First-principles data

GAM predicts that a substitutional arsenic impurity at the phosphorus site (As_P) (site 3 of 5) in Al₂In₅P₅Sb₂ (R3m) (with 6.67% arsenic) has a theoretical HOMO-LUMO gap of 0.000 eV.
r²SCAN predicts that Sn substituting for As (site 2 of 6) in In6GaPAs6 (Cm) (1 in 18) (remark: doubtful: the moment doesn't fit the electron count, so bands are partly filled on this k-mesh) has a theoretical HOMO-LUMO gap of 0.000 eV.
r²SCAN gives a neutral antimony vacancy (V_Sb) (site 3 of 6) in GaIn₂Sb₃ (P3m1) (36-site supercell) a theoretical HOMO-LUMO gap of 0.000 eV.
HSE predicts that Cl substituting for S (next to 4 Cd) in CdZnSSe (P3m1) (25% Cl) (remark: doubtful: the moment doesn't fit the electron count, so bands are partly filled on this k-mesh) has a theoretical HOMO-LUMO gap of 0.000 eV, a total magnetization of the cell of 0.556 Bohr magnetons and a maximum site-projected spin moment of 0.133 Bohr magnetons.
HSE06+D3(BJ) predicts that a substitutional nitrogen impurity at the sulfur site (N_S) (site 2 of 3) in Pt₄S₃Se₄Te (P1) (on 1 of 6 sublattice sites) has a theoretical HOMO-LUMO gap of 0.000 eV.
r²SCAN+rVV10 gives a substitutional phosphorus impurity at the antimony site (P_Sb) (3-fold site) in Sb₂AsSe₂ (C2/m) (on 1 of 12 sublattice sites) a theoretical HOMO-LUMO gap of 0.178 eV.
r²SCAN+D3(BJ) gives neutral antisite antimony on the sulfur sublattice (Sb_S) in Sb₄Te₂S (R3̄m) (28-site supercell) a theoretical HOMO-LUMO gap of 0.000 eV.
GGA-PBEsol gives a substitutional iodine impurity at the tellurium site (I_Te) in HfTeH₂ (R3m) (on 1 of 16 sublattice sites) a theoretical HOMO-LUMO gap of 0.000 eV.